Computed values

Lu3Au3Sb4 (I-43d), temperature: 300, bands: hse06, doping: 19 by Boltzmann transport at a constant relaxation time (r2SCAN's bands fitted to HSE06's, with spin-orbit coupling) => Seebeck coefficient at room temperature and a hole concentration of 10¹⁹ cm⁻³ in the constant relaxation time approximation 408 uV/K, conductivity mass of holes (p = 10¹⁹ cm⁻³, T = 300 K) 0.91 m0, Nv*K* for 10¹⁹ holes/cm³ at room temperature 4.3, (S²σ)_max for hole doping (CRTA, τ = 10 fs, T = 300 K) 15.2 μW/(cm K²), best-axis power factor S²σ at optimal hole doping at room temperature for a relaxation time of 10 fs 15.2 μW/(cm K²), p-type power factor anisotropy at room temperature (best-axis peak over worst-axis value at the same doping) 1.0
MgCd3Sb8 (C222), temperature: 300, bands: hse06, doping: 19 by Boltzmann transport at a constant relaxation time (r2SCAN's bands fitted to HSE06's, with spin-orbit coupling) => Seebeck coefficient at room temperature and a hole concentration of 10¹⁹ cm⁻³ in the constant relaxation time approximation 276 uV/K, conductivity mass of holes (p = 10¹⁹ cm⁻³, T = 300 K) 0.40 m0, Nv*K* for 10¹⁹ holes/cm³ at room temperature 3.1, (S²σ)_max for hole doping (CRTA, τ = 10 fs, T = 300 K) 19.0 μW/(cm K²), best-axis power factor S²σ at optimal hole doping at room temperature for a relaxation time of 10 fs 23.5 μW/(cm K²), p-type power factor anisotropy at room temperature (best-axis peak over worst-axis value at the same doping) 2.0
BaSnGeSbAs (P42), temperature: 300, bands: hse06, doping: 19 by Boltzmann transport at a constant relaxation time (r2SCAN's bands fitted to HSE06's, with spin-orbit coupling) => Seebeck coefficient at room temperature and a hole concentration of 10¹⁹ cm⁻³ in the constant relaxation time approximation 145 uV/K, conductivity mass of holes (p = 10¹⁹ cm⁻³, T = 300 K) 0.30 m0, Nv*K* for 10¹⁹ holes/cm³ at room temperature 0.8, (S²σ)_max for hole doping (CRTA, τ = 10 fs, T = 300 K) 2.0 μW/(cm K²), best-axis power factor S²σ at optimal hole doping at room temperature for a relaxation time of 10 fs 2.0 μW/(cm K²), p-type power factor anisotropy at room temperature (best-axis peak over worst-axis value at the same doping) 1.0
GaP (gallium phosphide) (P42/mnm), temperature: 300, bands: hse06, doping: 19 by Boltzmann transport at a constant relaxation time (r2SCAN's bands fitted to HSE06's, without spin-orbit coupling) => Seebeck coefficient at room temperature and a hole concentration of 10¹⁹ cm⁻³ in the constant relaxation time approximation 308 uV/K, conductivity mass of holes (p = 10¹⁹ cm⁻³, T = 300 K) 0.57 m0, Nv*K* for 10¹⁹ holes/cm³ at room temperature 2.6, (S²σ)_max for hole doping (CRTA, τ = 10 fs, T = 300 K) 7.8 μW/(cm K²), best-axis power factor S²σ at optimal hole doping at room temperature for a relaxation time of 10 fs 9.0 μW/(cm K²), p-type power factor anisotropy at room temperature (best-axis peak over worst-axis value at the same doping) 1.6
Cs2NaNi3RhTe6 (R-3m), temperature: 300, bands: hse06, doping: 19 by Boltzmann transport at a constant relaxation time (r2SCAN's bands fitted to HSE06's, with spin-orbit coupling) => Seebeck coefficient at room temperature and a hole concentration of 10¹⁹ cm⁻³ in the constant relaxation time approximation 477 uV/K, conductivity mass of holes (p = 10¹⁹ cm⁻³, T = 300 K) 1.01 m0, Nv*K* for 10¹⁹ holes/cm³ at room temperature 8.1, (S²σ)_max for hole doping (CRTA, τ = 10 fs, T = 300 K) 30.0 μW/(cm K²), best-axis power factor S²σ at optimal hole doping at room temperature for a relaxation time of 10 fs 40.9 μW/(cm K²), p-type power factor anisotropy at room temperature (best-axis peak over worst-axis value at the same doping) 4.9
Ag3CuSi2Te6 (P1), temperature: 300, bands: hse06, doping: 19 by Boltzmann transport at a constant relaxation time (r2SCAN's bands fitted to HSE06's, with spin-orbit coupling) => Seebeck coefficient at room temperature and a hole concentration of 10¹⁹ cm⁻³ in the constant relaxation time approximation 202 uV/K, conductivity mass of holes (p = 10¹⁹ cm⁻³, T = 300 K) 0.37 m0, Nv*K* for 10¹⁹ holes/cm³ at room temperature 1.4, (S²σ)_max for hole doping (CRTA, τ = 10 fs, T = 300 K) 4.3 μW/(cm K²), best-axis power factor S²σ at optimal hole doping at room temperature for a relaxation time of 10 fs 6.3 μW/(cm K²), p-type power factor anisotropy at room temperature (best-axis peak over worst-axis value at the same doping) 3.1